* ordered In$_{0.6}$Al$_{0.4}$N (space group I-4m2), neutral vacancy on the N sublattice (site 2 of 3), 50-site supercell: r2SCAN+D3(BJ)-ATM calculated largest gap near E$_F$ 1.702 eV, calculated electronic gap between occupied and empty levels 0.000 eV [experiment: In0.6Al0.4N (alloy, P63mc): optical gap 2.3 eV (film, 298 K, apparent gap, high residual carrier concentration, optical transmittance)]